DFT results

| compound | symmetry | case | functional | remark | result |
|---|---|---|---|---|---|
| ReF$_5$⁻ formation by gas-phase elimination of atomic O from ReOF$_5$⁻ | - | - | ωB97M-V//ωB97X-D3(BJ) | not checked against measurements; far from the other functionals | dissociation energy at 0 K 5.90 eV |
| methylated a-SiO$_2$ (SiOCH model) with 2.8 Si-CH$_3$ and 1.4 OH per nm² | - | bis(ethylcyclopentadienyl)ruthenium adsorbed on a full inhibitor layer of butanoic acid (bound by nPrCOOH + OH* → C4H7O2* + H2O; 0.7 per nm²), lateral cell area 1.45 nm², under 10 Pa of gas | transition-state theory on HSE06-D3(BJ)//r2SCAN+rVV10 | not checked against measurements; one patch of a glass that a learned potential made; the slab may have a lower form; with estimated vibrations | log10 of the equilibrium fractional coverage by the intact molecule, ignoring reactions (250 °C) -7.7 |
| H interstitial defect in the vicinity of the orthorhombic Hf$_{0.5}$Zr$_{0.5}$O$_2$(100)/a-SiO$_2$ interface | - | 4.0 Å into the orthorhombic Hf0.5Zr0.5O2 from interface 2, bonded to 1 O at charge +1, bonded to 2 Hf + 1 Zr at charge -1 | r2SCAN meta-GGA | one site in one model; shallow levels aren't counted | stable charge with the Fermi level at the VBM of orthorhombic Hf0.5Zr0.5O2 1 e; stable charge with the Fermi level at the CBM of orthorhombic Hf0.5Zr0.5O2 -1 e |
| amorphous In-Ga-Zn oxide (In:Ga:Zn = 3:1:2) | - | O atom (of a hydroxyl; neighbours In at 2.17 Å (which has 5 O), In at 2.29 Å (5 O), In at 2.38 Å (5 O); H at 0.972 Å; 0.97 Å from the defect) at an O vacancy holding two H (charge +2; as one H on metal and a hydroxyl; the missing O was bonded to 4 In; nearest metals In at 2.0 Å, In at 2.2 Å, In at 2.3 Å, In at 2.5 Å and Ga at 3.5 Å) | LAK ΔSCF on r2SCAN geometries | a learned potential made the glass; includes a lasting rearrangement of the glass; without the cell's charged background, about 0.2 eV higher per unit of positive charge | core-level O 1s binding-energy shift (relative to its element's mean in the defect-free film) 2.25 eV |
| cubic iridium | #225 | vacancy-trapped bromine, exposed to Br$_2$ gas at 1 bar, equilibrium vacancy population, compound formation suppressed | PBEsol on rescaled r2SCAN geometries | not checked against measurements | log10 of the solubility in Br atoms per host atom (100 °C) -61.3; log10 of the solubility in Br atoms per host atom (400 °C) -35.5; log10 of the solubility in Br atoms per host atom (800 °C) -23.4 |
| SrTiO$_3$ (perovskite) | - | (001) film clamped to the lattice of SrIrO3, space group Ima2, pseudocubic axes a ≤ b | r2SCAN+rVV10 | not checked against measurements; the cell is polar, so this may be a frozen ferroelectric's response; omits the quantum motion that keeps real SrTiO3 non-polar | ionic polarization from formal charges 16.7 μC/cm² |
| pristine surface of amorphous InGaZnO$_4$ | - | In atom (bonded to 3 Cl, and to 2 O of the surface) of intact adsorbed InCl3, 0.86 nm⁻² coverage | r2SCAN ΔSCF on r2SCAN+rVV10 geometries | not checked against measurements; one small patch, and a learned potential made the glass | core-level In 3d5/2 binding-energy shift (relative to In bonded to 3 Cl in gaseous InCl3) -2.08 eV; initial-state part of the In 3d5/2 shift (relative to In bonded to 3 Cl in gaseous InCl3) -0.80 eV; final-state (screening) part of the In 3d5/2 shift (relative to In bonded to 3 Cl in gaseous InCl3) -1.28 eV |
| cubic elemental silicon | #227 | under (110)[001] shear, all other stress components relaxed | r2SCAN meta-GGA | - | true shear stress (at 21% shear strain) 16.2 GPa; true shear stress (at 24.5% shear strain) 18.2 GPa; true shear stress (at 28% shear strain) 19.1 GPa; true shear stress (at 31.5% shear strain) 19.2 GPa; true shear stress (at 33.2% shear strain) 19.0 GPa; true shear stress (at 35% shear strain) 5.25 GPa |
| β-gallia | - | Co interstitial (Co$_{i}$) | HSE06 hybrid DFT | - | distance from the Co atom to its nearest neighbour, O (charge +4) 1.85 Å; distance from the Co atom to its nearest neighbour, O (charge +3) 1.82 Å; distance from the Co atom to its nearest neighbour, O (charge +2) 1.84 Å; distance from the Co atom to its nearest neighbour, O (charge +1) 1.84 Å |
| CH$_3$O(a) → HCHO(a) + H(a) on the Rh(211) facet | - | - | harmonic transition-state theory on r2SCAN+rVV10//rev-vdW-DF2 | the same calculation in rev-vdW-DF2 missed its lab check on barriers; the slab's lower magnetic state isn't used | log10 of the forward rate constant in s⁻¹ (200 °C) 7.8; log10 of the forward rate constant in s⁻¹ (300 °C) 8.6; log10 of the forward rate constant in s⁻¹ (400 °C) 9.2; log10 of the backward rate constant in s⁻¹ (300 °C, per site at unit coverages) 6.3 |
| pristine Mo(110) | - | surface Mo atom (bonded to 10 Mo, and to W and Cl of the adsorbate; level with the adsorbate-free surface's top heavy atom; one of 3 alike) beside the adsorbed product of the step WCl4* → WCl3* + Cl* (earlier: WCl5 dissociates at its bond to Cl), 0.89 nm⁻² coverage | r2SCAN+rVV10 | the product may have lower forms | shortest bond length Mo-Mo 2.67 Å; longest bond length Mo-Mo 3.20 Å; bond length Mo-W (to the adsorbate) 2.50 Å; bond length Mo-Cl (to the adsorbate) 2.75 Å |
| W | Im-3m | in shear on (123) along [-1-11], other stresses relaxed | r2SCAN meta-GGA | - | volume change (at 19.2% shear strain) 1.3 %; volume change (at 21% shear strain) 1.5 % |
| the (113)[1-10] symmetric tilt grain boundary in C11b WSi2 | - | - | r2SCAN meta-GGA | - | radius of the largest interstitial hole, to the nearest nucleus 2.14 Å |
| gas-phase reaction NbHCl4 → NbCl3 + HCl | - | - | transition-state theory on PBE0-D3(BJ)//ωB97M-V | not checked against measurements; the products need a change of spin | log10 of the high-pressure rate constant in s⁻¹ (200 °C) -4.9; log10 of the high-pressure rate constant in s⁻¹ (300 °C) -1.6; log10 of the high-pressure rate constant in s⁻¹ (400 °C) 0.8 |
| gas-phase dissociative electron attachment e⁻ + Si(nPr)F2 → SiF2 + nPr⁻ | - | - | B2GP-PLYP-D3(BJ)//ωB97X-D3(BJ) | not checked against measurements | thermochemical threshold energy at 0 K 1.78 eV |
| α-aluminium oxide | #167 | Ru-for-Al substitution (RuAl), lowest-energy configuration for each charge state | r2SCAN meta-GGA | not checked against measurements | transition level above valence band (0/-1) 3.68 eV; pressure coefficient of the transition level's height above the valence band (0/-1) 9 meV/GPa; pressure coefficient of the transition level's depth below the conduction band (0/-1) 40 meV/GPa |